DFT results

When a neutral vacant Ga site (site 2 of 3) in hexagonal ordered Ga0.75Al0.25Se (P6_3mc) (simulation box of 48 atoms) is calculated with r2SCAN+D3(BJ), the mean outward shift of the defect site's first shell of neighbours is -0.600 Å and the largest shift of a host atom is 1.207 Å.